DFT-LDA predicts that a neutral Se vacancy (site 3 of 4) in In3GaSe4 in R3m (32-atom cell, from the pure elements) (remark: doubtful: it includes the strain energy of another functional's geometry) has a formation energy of 2.72 eV.
N12 predicts that a neutral O interstitial in Sn3PtS5Te3 in Cm (24-atom cell, from the pure elements) (remark: doubtful: it includes the strain energy of another functional's geometry) has a formation energy of -1.28 eV.
r²SCAN gives a neutral scandium vacancy defect (5-fold site) in Sc8P3Te3S in R-3m (30-atom host supercell, chemical potentials taken from the elemental phases) a formation energy of 2.15 eV.
GGA-PBEsol gives a neutral Zn vacancy (5-fold site) in Ca2Ag4Zn3Al in P-4m2 (30-atom cell, from the pure elements) (remark: doubtful: it relaxed to a cell whose proportions differ from the given one's by over 8%) a formation energy of 0.84 eV.
BEEF-vdW predicts that a neutral Ta-on-As antisite (5-fold site) in TaAs2 in C2/m (36-atom cell, As-rich) (remark: doubtful: it includes the strain energy of another functional's geometry) has a formation energy of 4.31 eV.
HSE gives a neutral titanium vacancy defect in ScTi3 in P6_3/mmc (Ti-rich limit, 24-atom supercell) (remark: doubtful: it includes the strain energy of another functional's geometry) a formation energy of 2.35 eV.
HSE06+D3(BJ) predicts that a neutral Zr-on-Hf antisite (site 4 of 4) in Hf4ZrS8Te2 in P3m1 (45-atom cell, from the pure elements) (remark: doubtful: it includes the strain energy of another functional's geometry) has a formation energy of -0.09 eV.
DFT-LDA gives a neutral Si vacancy (site 2 of 5) in Ge2Si9C in Cm (48-atom cell, from the pure elements) (remark: doubtful: it includes the strain energy of another functional's geometry) a formation energy of 2.68 eV.